Computed values

compound & space group & system & functional & result \\
\hline
Ti$_{4}$O$_{5}$ & I4/m & - & AM05 & density of states within about 0.4 eV of the Fermi level 0.477 states/eV per atom \\
La$_{2}$ZnPtO$_{6}$ & R$\bar{3}$ & (11$\bar{2}$0) face, d$_{slab}$ = 5.7 Å & HSE06 hybrid DFT & computed smallest direct gap 2.040 eV \\